Computed values

PBEsol with spin–orbit coupling predicts that Hf2TlC MAX phase has a resistivity at 300 K of 12 μΩ cm.

PBEsol with spin–orbit coupling gives Pt2SnSi2 (space group P63/mmc) a resistivity at 300 K of 14 μΩ cm.

DFT (r2SCAN) predicts that Y2PdCuGa4 (space group Amm2, No. 38) has a resistivity at 300 K of 30 μΩ cm.

DFT (r2SCAN) predicts that Sc2RhCuGa4 (space group Amm2, No. 38) has a resistivity at 300 K of 29 μΩ cm.

DFT (r2SCAN) predicts that Nb4AuIn (space group Cmmm, No. 65) has a resistivity at 300 K of 20 μΩ cm.

DFT (r2SCAN) gives CaGe (space group Cmcm, No. 63) a resistivity at 300 K of 36 μΩ cm.

PBEsol with spin–orbit coupling gives MgZrBi (space group P4/nmm) a resistivity at 300 K of 15 μΩ cm.

PBEsol with spin–orbit coupling predicts that La2Au3GaAl4 (space group P-4m2, No. 115) has a resistivity at 300 K of 23 μΩ cm.

DFT (r2SCAN) predicts that Sr2Pd3P3 (space group Immm, No. 71) has a resistivity at 300 K of 47 μΩ cm.

DFT (r2SCAN) predicts that CuInSn (space group F-43m) has a resistivity at 300 K of 8 μΩ cm.

DFT (r2SCAN) predicts that YCoAl2 (space group Cmcm, No. 63) has a resistivity at 300 K of 36 μΩ cm.

PBEsol with spin–orbit coupling predicts that Mg2Pt5B (space group I4mm, No. 107) has a resistivity at 300 K of 17 μΩ cm.